When rhombohedral Ba3OS4Sn in R3m, No. 160 is calculated with DFT (r2SCAN) (remark: doubtful: two programs disagree under PBEsol; without LO-TO splitting), the top optical phonon is 594 cm⁻¹. When rhombohedral Ge5SSe3Te in R3m, No. 160 is calculated with TM (remark: doubtful: it includes the strain energy of another functional's geometry), the energy of formation is -0.16 eV per atom. We ran r2SCAN+SOC on tetragonal Al2AuPt2Ru in P-4m2, No. 115 and found that its volume is 17.4 Å³ per atom. When hexagonal RuSn in P63/mmc, No. 194 is calculated with DFT (PBEsol), the density of states within about 0.2 eV of the Fermi level is 0.771 states/eV per atom and the mean Fermi velocity is 4.814 10⁵ m/s. We ran PET-MAD-S 1.6 (machine-learned potential) on monoclinic Ba2PbSrTe4 in P2/m, No. 10 and found that its bulk modulus is 35 GPa. When cubic V3W5 in Im-3m, No. 229 is calculated with hybrid DFT (HSE06), the bulk modulus is 288 GPa. We ran PET-MAD-S 1.6 (machine-learned potential) on Y2ScPt6Pd3 in C2/m (+0.75% biaxial strain in the (010) plane) and found that its volume is 16.9 Å³ per atom. We ran DFT-LDA on trigonal B3N2P in P3m1, No. 156 and found that its density of states within about 0.2 eV of the Fermi level is 0.034 states/eV per atom. When orthorhombic NiSiZn in Imma, No. 74 (same cell size and shape as NiZnGa) is calculated with DFT (r2SCAN), the net moment is 0.00 μB per atom. When WHf2O6 in C2 is calculated with hybrid DFT (HSE06), the energy of formation is -2.64 eV per atom. When cubic BaO6SrTi2 in Fm-3m, No. 225 is calculated with DFT (r2SCAN), the density is 5.603 g/cm³, the mean distance to the nearest neighbour is 2.140 Å, the lattice constant a is 7.905 Å, the mean distance from Sr to its 12 nearest neighbours is 2.795 Å and the mean distance from Ba to its 12 nearest neighbours is 2.795 Å. When cubic Ta3W in Fm-3m, No. 225 (same cell size and shape as V3W) is calculated with SOGGA (remark: without LO-TO splitting), the top optical phonon is 267 cm⁻¹.